Simulation summary

r²SCAN+rVV10 predicts that the reaction Mo(CO)3(cht·H)* + H2 → MoH(CO)3* + cht·H2 on amorphous SiO2 with 4.1 OH per nm², carrying the product of O-H* + Mo(cht)(CO)3 → O-Mo(CO)3(cht·H)* (1.45 nm² cell) (remark: not checked against measurements; one patch of a glass that a learned potential made; the slab has a lower form) has an activation barrier relative to the adsorbed state of 1.17 eV, an ETS − E(separated reactants) of 1.01 eV, an E(adsorbed products) − E(separated reactants) of 0.07 eV, a reaction energy including product desorption, relative to the separated reactants of 1.24 eV, a reaction energy between isolated reactants and isolated products, surface annealed of 0.92 eV and a product desorption energy of 1.17 eV.